Computed values

formula & case & theory & remark & ionization energy [eV] \\
\hline
Mo3S5Te & sheet & HSE06@PBE & doubtful & 5.75 \\
ordered Cd0.5Hg0.5Cl2 & nanosheet & DFT (LDA) & - & 7.72 \\